PBE gives zinc incorporated on the gallium sublattice (next to 3 As and 1 P) in Ga<sub>3</sub>PAs<sub>2</sub> in P3m1 (substituted fraction x = 1/12) a substitutional energy of 0.69 eV. revPBE+D3(BJ) gives germanium incorporated on the gallium sublattice in AlGaP<sub>2</sub> in P-4m2 (substituted fraction x = 1/8) (remark: doubtful: it includes the strain energy of another functional's geometry) a substitutional energy of 1.67 eV. LDA predicts that arsenic incorporated on the silicon sublattice (site 2 of 3) in Ge<sub>7</sub>Si<sub>3</sub> in Cm (substituted fraction x = 1/9) has a substitutional energy of 0.57 eV. revPBE+D3(BJ) gives Si substituting for As (site 4 of 6) in InGa2Al3As6 in P1 (1 in 12) (remark: doubtful: it includes the strain energy of another functional's geometry) a substitutional energy of 1.58 eV. MACE-MPA-0+D3(BJ) (machine-learned potential) predicts that tin incorporated on the gallium sublattice (site 2 of 3) in Ga<sub>3</sub>In<sub>2</sub>PAs<sub>4</sub> in Cm (substituted fraction x = 1/9) has a substitutional energy of 0.91 eV. WC gives Ca substituting for Na in NaLaTi2O6 in I-42m (1 in 4) (remark: doubtful: it includes the strain energy of another functional's geometry) a substitutional energy of -2.47 eV. optB88-vdW predicts that scandium incorporated on the titanium sublattice in TiHfN<sub>2</sub> in P4/mmm (substituted fraction x = 1/8) (remark: doubtful: it includes the strain energy of another functional's geometry) has a substitutional energy of -0.96 eV. r2SCAN+rVV10 gives Ag substituting for Cu (12-fold site) in Cu2Sb in P4/nmm (under -1.5% of biaxial strain in the (001) plane, 1 in 16) (remark: doubtful: it includes the strain energy of another functional's geometry) a substitutional energy of 0.53 eV.